DFT results

Crystal  Symmetry  System  Theory  Density of states within about 0.2 eV of the Fermi level [states/eV per atom]  Mean Fermi velocity [10⁵ m/s]
caesium-I  -  [001] axis strained uniaxially by -1.6%  DFT (PBEsol)  1.281  5.325
AlCuNi  I4mm  biaxial ε_∥ = -2%, (100) plane  LDA (VWN)  0.448  6.645